DFT results

Compound	Space group	Case	Method	Remark	Substitution energy [eV]
Ta3NbC3	R3m	N dopant on a C site (site 2 of 3), sublattice concentration 1/12	PET-OMat-S (machine-learned potential)	-	-0.78
TaMoS2Se2	P-6m2	As dopant on a Se site, sublattice concentration 1/8	PET-OMat-S (machine-learned potential)	doubtful: it includes the strain energy of another functional's geometry	1.25
Ga5AlP6	C222	C substituting for P (next to 4 Ga), 1 in 12	rSCAN	doubtful: it includes the strain energy of another functional's geometry	3.14
ScAl5N6	R3	Sn dopant on a Sc site, sublattice concentration 1/4	PET-OMat-S (machine-learned potential)	-	3.87